Relaxed structures from a DFT study of As on B's site next to C on As's site in BAs (F-43m)

They can include metastable forms, forms that only their symmetry keeps from distorting, and reference structures, such as a clean host or a free molecule. Many lattices were held, and may come from another functional. Learned potentials proposed many of the starting structures, and made any amorphous part.

A supercell with the defect (32 As, 31 B and 1 C atoms, charge -1), relaxed in r2SCAN:
64
Lattice="0 9.569 0 -9.569 0 0 0 0 9.569" pbc="T T T"
B -4.77 0.03 0.004
B -7.14 2.396 0.018
B -4.793 4.773 0.006
B -0.001 4.78 0.001
B -2.401 7.138 0.038
B -7.181 7.178 0.003
As -8.352 1.189 1.188
As -3.561 1.193 1.198
As -1.194 3.549 1.194
As -8.397 5.971 1.186
As -1.202 8.346 1.202
As -5.971 8.389 1.178
As -5.923 3.582 1.265
As -3.606 5.892 1.267
B -7.148 0.016 2.387
B -9.547 2.37 2.373
B -7.217 4.799 2.367
B -0.038 7.138 2.401
B -4.802 7.186 2.369
B -2.38 9.544 2.381
B -4.5 2.462 2.511
B -2.514 4.496 2.514
C -3.352 3.239 3.354
As -6.177 6.13 3.479
As -5.913 1.222 3.578
As -1.198 1.193 3.562
As -8.375 3.581 3.583
As -1.266 5.892 3.606
As -3.593 8.349 3.593
As -8.404 8.394 3.59
As -4.452 4.67 4.448
B -2.51 2.462 4.501
B -0.004 0.031 4.769
B -7.163 2.38 4.761
B -0.006 4.773 4.793
B -7.239 7.222 4.797
B -2.369 7.186 4.802
B -4.789 9.555 4.789
As -3.578 1.222 5.913
As -1.264 3.582 5.923
As -8.374 1.202 5.964
As -6.003 3.537 6.003
As -8.389 5.98 5.979
As -5.992 8.376 5.992
As -1.178 8.389 5.971
As -3.479 6.126 6.173
B -2.387 0.016 7.148
B -0.017 2.396 7.141
B -7.178 0.017 7.178
B -4.76 2.38 7.163
B -7.163 4.806 7.163
B -2.367 4.798 7.217
B -4.797 7.221 7.237
B -0.003 7.178 7.181
As -5.964 1.202 8.374
As -1.188 1.189 8.352
As -8.367 3.584 8.367
As -3.583 3.581 8.375
As -5.979 5.98 8.389
As -1.187 5.971 8.396
As -8.371 8.372 8.371
As -3.591 8.393 8.403
B -2.372 2.37 9.548
B -9.567 9.56 9.566

A supercell with the defect (32 As, 31 B and 1 C atoms, charge -1), relaxed in PBEsol:
64
Lattice="0 9.569 0 -9.569 0 0 0 0 9.569" pbc="T T T"
B -4.776 0.014 0.014
B -7.14 2.397 0.026
B -4.784 4.784 0.001
B -0.014 4.776 0.014
B -2.397 7.14 0.026
B -7.179 7.179 0.01
As -8.349 1.192 1.192
As -3.558 1.195 1.195
As -1.195 3.559 1.195
As -8.387 5.969 1.188
As -1.192 8.349 1.192
As -5.968 8.387 1.188
As -5.906 3.583 1.255
As -3.583 5.907 1.254
B -7.14 0.026 2.397
B -9.548 2.375 2.375
B -7.191 4.785 2.367
B -0.026 7.14 2.397
B -4.785 7.191 2.367
B -2.375 9.548 2.375
B -4.493 2.499 2.499
B -2.499 4.494 2.499
C -3.295 3.295 3.295
As -6.116 6.117 3.48
As -1.195 1.195 3.558
As -5.906 1.255 3.583
As -8.366 3.584 3.583
As -1.255 5.907 3.582
As -8.39 8.39 3.587
As -3.584 8.366 3.583
B -2.499 2.499 4.493
As -4.535 4.536 4.535
B -4.784 0.001 4.784
B -0.014 0.014 4.776
B -7.191 2.368 4.785
B -0.001 4.784 4.783
B -7.212 7.212 4.802
B -2.367 7.191 4.785
As -3.583 1.255 5.906
As -1.255 3.583 5.906
As -8.387 1.188 5.968
As -8.387 5.983 5.983
As -5.983 8.387 5.983
As -1.188 8.387 5.968
As -6.116 3.481 6.116
As -3.481 6.117 6.116
B -2.397 0.026 7.14
B -0.026 2.397 7.14
B -7.179 0.01 7.179
B -4.785 2.368 7.191
B -7.212 4.802 7.212
B -2.367 4.785 7.191
B -4.802 7.212 7.212
B -0.01 7.179 7.179
As -1.192 1.192 8.349
As -5.968 1.188 8.387
As -8.39 3.588 8.39
As -3.583 3.584 8.366
As -5.983 5.983 8.387
As -1.188 5.969 8.387
As -8.37 8.37 8.37
As -3.587 8.39 8.39
B -2.375 2.375 9.548
B -9.565 9.565 9.565

A supercell with the defect (32 As, 31 B and 1 C atoms, charge -1), relaxed in RPBE:
64
Lattice="0 9.569 0 -9.569 0 0 0 0 9.569" pbc="T T T"
B -4.776 0.013 0.013
B -7.14 2.398 0.026
B -4.784 4.784 0.002
B -0.013 4.776 0.013
B -2.398 7.14 0.026
B -7.18 7.18 0.011
As -8.349 1.192 1.192
As -3.559 1.194 1.193
As -1.193 3.559 1.193
As -8.387 5.968 1.189
As -1.192 8.349 1.192
As -5.968 8.387 1.189
As -5.906 3.582 1.255
As -3.582 5.907 1.255
B -7.14 0.026 2.398
B -9.547 2.375 2.375
B -7.19 4.785 2.369
B -0.026 7.14 2.398
B -4.785 7.191 2.369
B -2.375 9.548 2.375
B -4.493 2.497 2.497
B -2.497 4.493 2.497
C -3.287 3.288 3.287
As -6.115 6.116 3.486
As -1.194 1.194 3.559
As -5.906 1.256 3.582
As -8.366 3.584 3.584
As -1.255 5.907 3.582
As -8.39 8.39 3.587
As -3.584 8.366 3.584
B -2.497 2.497 4.493
As -4.534 4.535 4.534
B -4.784 0.002 4.784
B -0.013 0.013 4.776
B -7.19 2.369 4.785
B -0.002 4.784 4.784
B -7.213 7.213 4.803
B -2.369 7.191 4.785
As -3.582 1.256 5.906
As -1.255 3.582 5.906
As -8.387 1.189 5.968
As -8.388 5.983 5.983
As -5.983 8.388 5.983
As -1.189 8.387 5.968
As -6.115 3.487 6.115
As -3.486 6.116 6.115
B -2.398 0.026 7.14
B -0.026 2.398 7.14
B -7.18 0.011 7.18
B -4.785 2.369 7.19
B -7.213 4.804 7.213
B -2.369 4.785 7.19
B -4.803 7.213 7.213
B -0.011 7.18 7.18
As -1.192 1.192 8.349
As -5.968 1.189 8.387
As -8.39 3.587 8.39
As -3.584 3.584 8.366
As -5.983 5.983 8.388
As -1.189 5.969 8.387
As -8.37 8.37 8.37
As -3.587 8.39 8.39
B -2.375 2.375 9.547
B -9.565 9.565 9.565
